DFT results

Calculations on polar orthorhombic (Pca21) HfO2 with Lu on 6.25% of the cation sites and compensating vacancies on 1.56% of the O sites ((001) film at +2% biaxial strain, one quasi-random Hf30Lu2O63 cell, single domain, axis 1 the long one and 3 along the polarization as counted from fluorite) with r²SCAN (remark: not checked against measurements) yield an e33 of -1.92 C/m2, an e31 of -3.26 C/m2, an e32 of -1.81 C/m2, an e15 of -0.64 C/m2 and an e24 of 0.35 C/m2.
With LDA, we obtain for polar orthorhombic (Pca21) HfO2 with N on 3.12% of the anion sites and compensating vacancies on 1.56% of the O sites (film orientation: (001), biaxial strain: -2%, cell: Hf32O61N2, single domain, long axis: 1, polarization direction (fluorite reference): 3) (remark: not checked against measurements) an e33 of -0.66 C/m2, an e31 of -0.58 C/m2, an e32 of -1.29 C/m2, an e15 of 0.06 C/m2 and an e24 of 0.82 C/m2.
With HSE, we obtain for Hf0.5Zr0.5O2 (polar orthorhombic, No. 29) doped with Y and Mo on 12.5% and 6.25% of the cation sites respectively (σ = 0, Hf13Zr13Y4Mo2O64 SQS (one configuration), monodomain, direction 1 = longest axis, direction 3 = +P defined from the fluorite structure) (remark: not checked against measurements) an e33 of -1.79 C/m2, an e31 of -2.82 C/m2, an e32 of -1.79 C/m2, an e15 of -0.42 C/m2 and an e24 of 0.46 C/m2.
With r2SCAN+rVV10, we obtain for vacancy-compensated Ho-doped Pca2₁ Hf0.5Zr0.5O2, Ho on 18.8% of cation sites and vacancies on 4.69% of O sites (σ = 0, Hf13Zr13Ho6O61 SQS (one configuration), monodomain, direction 1 = longest axis, direction 3 = +P defined from the fluorite structure) (remark: not checked against measurements; the polar phase is strongly distorted; a more distorted form of the stress-free polar phase is lower; functionals disagree widely) an e33 of -0.14 C/m2.
Calculations on calcium-doped wurtzite ZnS (41.7% of cation sites) (single-domain, fully relaxed Zn28Ca20S48 supercell, one special quasi-random structure) with HSE (remark: not checked against measurements) yield an e33 of 1.24 C/m2, an e31 of -0.16 C/m2, an e15 of -0.09 C/m2 and an e31,f of -1.01 C/m2.
With HSE, we obtain for vacancy-compensated Gd-doped Pca2₁ Hf0.75Zr0.25O2, Gd on 12.5% of cation sites and vacancies on 3.12% of O sites (σ = 0, Hf21Zr7Gd4O62 SQS (one configuration), monodomain, direction 1 = longest axis, direction 3 = +P defined from the fluorite structure) (remark: not checked against measurements) an e33 of -0.67 C/m2, an e31 of -0.59 C/m2, an e32 of -1.02 C/m2, an e15 of 0.08 C/m2 and an e24 of 0.60 C/m2.
With r2SCAN+rVV10, we obtain for Ga-doped wurtzite ZnO with Ga on 12.5% of cation sites and charge-compensating vacancies on 6.25% of cation sites (single-domain, fully relaxed Zn39Ga6O48 supercell, one special quasi-random structure) (remark: not checked against measurements) an e33 of 1.39 C/m2, an e31 of -0.51 C/m2, an e15 of -0.46 C/m2 and an e31,f of -1.25 C/m2.
With GGA-PBEsol, we obtain for In-doped wurtzite Zn0.67Mg0.33O with In on 4.17% of cation sites and charge-compensating vacancies on 2.08% of cation sites (single-domain, fully relaxed Zn29Mg16In2O48 supercell, one special quasi-random structure) (remark: not checked against measurements; functionals disagree widely) an e33 of 1.81 C/m2.
Calculations on Pca2₁ Hf0.5Zr0.5O2 with 12.5% Ti on the cation sites (coherently strained (111) film, +2% biaxial, disorder represented by one Hf14Zr14Ti4O64 quasirandom cell, single ferroelectric domain, 1-axis long, 3-axis parallel to the fluorite-referenced polarization) with LDA (remark: not checked against measurements) yield an e33 of -2.42 C/m2, an e31 of -3.92 C/m2, an e32 of -2.75 C/m2, an e15 of -0.67 C/m2 and an e24 of 0.64 C/m2.
Calculations on wurtzite GaN with Sr on 8.33% of the cation sites and Hf on 8.33% of the cation sites (stress-free, one quasi-random Ga40Sr4Hf4N48 cell, single domain) with GGA-PBEsol (remark: not checked against measurements) yield an e33 of 0.91 C/m2, an e31 of -0.43 C/m2, an e15 of -0.32 C/m2 and an e31,f of -0.75 C/m2.
Calculations on Se-for-anion substituted Pca21 ZrO2, 3.12% of the anion sites (at zero stress, Zr32O62Se2 supercell without domain walls, tensor axes: 1 long axis, 3 along P (P = 0 in fluorite)) with GGA-PBEsol (remark: not checked against measurements) yield an e33 of -1.73 C/m2, an e31 of -1.24 C/m2, an e32 of -2.31 C/m2, an e15 of -0.24 C/m2 and an e24 of 0.65 C/m2.
With GGA-PBEsol, we obtain for vacancy-compensated Mg-doped Pca2₁ Hf0.75Zr0.25O2, Mg on 6.25% of cation sites and vacancies on 3.12% of O sites (σ = 0, Hf23Zr7Mg2O62 SQS (one configuration), monodomain, direction 1 = longest axis, direction 3 = +P defined from the fluorite structure) (remark: not checked against measurements) an e33 of -0.82 C/m2, an e31 of -0.78 C/m2, an e32 of -1.06 C/m2, an e15 of -0.01 C/m2 and an e24 of 0.68 C/m2.
With LDA, we obtain for cadmium-doped wurtzite ZnO (8.33% of cation sites) ((0001)-oriented film at -3% biaxial strain, single Zn44Cd4O48 special quasirandom structure, monodomain) (remark: not checked against measurements; the gap is narrow, which makes responses unsure) an e33 of 1.04 C/m2, an e31 of -0.90 C/m2, an e15 of -0.67 C/m2 and an e31,f of -1.39 C/m2.
Calculations on ZrO2 (polar orthorhombic, No. 29) doped with Zn and Mo on 6.25% and 6.25% of the cation sites respectively (σ = 0, Zr28Zn2Mo2O64 SQS (one configuration), monodomain, direction 1 = longest axis, direction 3 = +P defined from the fluorite structure) with r²SCAN (remark: not checked against measurements) yield an e33 of -2.51 C/m2, an e31 of -4.35 C/m2, an e32 of -3.11 C/m2, an e15 of -0.51 C/m2 and an e24 of 0.70 C/m2.
Calculations on wurtzite GaN with Ca on 18.8% of the cation sites and compensating vacancies on 6.25% of the N sites (single-domain, fully relaxed Ga39Ca9N45 supercell, one special quasi-random structure) with r²SCAN (remark: not checked against measurements) yield an e33 of 1.06 C/m2, an e31 of -0.43 C/m2, an e15 of -0.32 C/m2 and an e31,f of -0.79 C/m2.
Calculations on Sr-substituted polar orthorhombic ZrO2 with Sr on 3.12% of cation sites, having compensating vacancies on 1.56% and uncompensated vacancies on 3.12% of its O sites (σ = 0, Zr31SrO61 SQS (one configuration), monodomain, direction 1 = longest axis, direction 3 = +P defined from the fluorite structure) with GGA-PBEsol (remark: not checked against measurements) yield an e33 of -1.79 C/m2, an e31 of -0.97 C/m2, an e32 of -1.64 C/m2, an e15 of -0.14 C/m2 and an e24 of 0.71 C/m2.
With HSE, we obtain for wurtzite ZnS with Cd on 16.7% of the cation sites (stress-free, one quasi-random Zn40Cd8S48 cell, single domain) (remark: not checked against measurements) an e33 of 0.21 C/m2, an e31 of -0.15 C/m2, an e15 of -0.11 C/m2 and an e31,f of -0.22 C/m2.
Calculations on Ca/Nb co-substituted wurtzite GaN with cation-site fractions of 8.33% Ca and 4.17% Nb (single-domain, fully relaxed Ga42Ca4Nb2N48 supercell, one special quasi-random structure) with LDA (remark: not checked against measurements) yield an e33 of 1.05 C/m2, an e31 of -0.47 C/m2, an e15 of -0.32 C/m2 and an e31,f of -0.85 C/m2.
With r²SCAN, we obtain for Pca2₁ ZrO2 with 6.25% Sn on the cation sites (coherently strained (001) film, 0% biaxial, disorder represented by one Zr30Sn2O64 quasirandom cell, single ferroelectric domain, 1-axis long, 3-axis parallel to the fluorite-referenced polarization) (remark: not checked against measurements) an e33 of -2.01 C/m2, an e31 of -2.94 C/m2, an e32 of -2.28 C/m2, an e15 of -0.43 C/m2 and an e24 of 0.60 C/m2.
With LDA, we obtain for La,Gd-codoped polar orthorhombic (Pca2_1) Hf0.5Zr0.5O2 with La on 6.25% and Gd on 6.25% of the cation sites and compensating vacancies on 3.12% of the O sites (σ = 0, Hf14Zr14La2Gd2O62 SQS (one configuration), monodomain, direction 1 = longest axis, direction 3 = +P defined from the fluorite structure) (remark: not checked against measurements) an e33 of -1.14 C/m2, an e31 of -0.21 C/m2, an e32 of -0.98 C/m2, an e15 of 0.22 C/m2 and an e24 of 0.81 C/m2.
Calculations on polar orthorhombic (Pca21) HfO2 with C on 3.12% of the anion sites and compensating vacancies on 3.12% of the O sites (stress-free, Hf32C2O60 cell, single domain, axis 1 the long one and 3 along the polarization as counted from fluorite) with r²SCAN (remark: not checked against measurements) yield an e33 of -1.13 C/m2, an e31 of -1.56 C/m2, an e32 of -1.12 C/m2, an e15 of -0.09 C/m2 and an e24 of 0.70 C/m2.